First-principles data

1. ordered Mg0.125Zn0.875Se [F-43m, #216], Ru atom occupying a Mg lattice site, chemically ordered alloy: DFT (r2SCAN) nearest-neighbor Ru-Se distance (charge state +2) 2.37 angstrom, displacement of Ru from the lattice site in charge state +2 0.04 angstrom, nearest-neighbor Ru-Se distance (charge state +1) 2.40 angstrom, displacement of Ru from the lattice site in charge state +1 0.07 angstrom, nearest-neighbor Ru-Se distance (charge state -1) 2.50 angstrom, displacement of Ru from the lattice site in charge state -1 0.01 angstrom
2. ordered Mg0.5Zn0.5Se [P-4m2, #115], Ru atom occupying a Mg lattice site, chemically ordered alloy: r2SCAN+rVV10 nearest-neighbor Ru-Se distance (charge state -1) 2.55 angstrom, displacement of Ru from the lattice site in charge state -1 0.01 angstrom